An O atom (neighbours Zn at 1.97 Å (which has 5 O), In at 2.17 Å (4 O), In at 2.17 Å (5 O), In at 2.21 Å (5 O); 3.07 Å from the defect) at an O vacancy (charge +1; the missing O was bonded to 2 In, 1 Ga and 1 Zn; nearest metals In at 2.1 Å, In at 2.2 Å, Ga at 2.4 Å, Zn at 2.5 Å and In at 3.2 Å) in InGaZnO4 in the amorphous state was studied in LAK on r²SCAN geometries (remark: not checked against measurements; a learned potential made the glass; this form is never the stable one in HSE06), where its ¹⁷O isotropic hyperfine coupling constant equals -81.0 MHz, its principal value of A(¹⁷O) with the smallest magnitude equals -68.0 MHz, its ¹⁷O hyperfine coupling A_yy (intermediate-magnitude principal value) equals -68.0 MHz and its ¹⁷O hyperfine tensor eigenvalue of greatest magnitude equals -108 MHz.